Computed values

Q: What does rev-vdW-DF2 give for the band of the Si-O stretch of O bonded to C and Si (mixed with the symmetric Si-C stretch of CH3 bonded to Si; one mode per cell) at the reacting site after the step O-H* + SiMe3(OEt) → O-SiMe2(OEt)* + CH4 on α-cristobalite SiO₂(101) surface with 4.9 single silanol groups per nm² (cell covering 1.6 square nanometres) (remark: the product may have lower forms)?
A: The average interatomic distance in the bonds that stretch is 1.700 Å.

Q: What does rev-vdW-DF2 give for the band of the symmetric N-H stretch of NH2 bonded to Si (one mode per cell) at the reacting site after the step N-H* + Hf(NMe2)4 → N-Hf(NMe2)3* + HNMe2 on β-phase Si₃N₄ (0001) surface with areal densities of 6.0 NH₂/nm² and 6.0 NH/nm² (cell covering 1.5 square nanometres) (remark: the product may have lower forms)?
A: The average interatomic distance in the bonds that stretch is 1.023 Å.

Task: estimate the rev-vdW-DF2 result for the band of the Ge-Si stretch of SiH2 bonded to Cl and Ge (one mode per cell) at the reacting site after the step SiH3Cl(g) → SiH2Cl* + H* (at neighbouring atoms of two dimers in one row (bare Si and bare Ge)) on adsorbate-free Si(001)-(2x1) (cell covering 2.4 square nanometres) (remark: the product may have lower forms).
Answer: average interatomic distance in the bonds that stretch 2.382 Å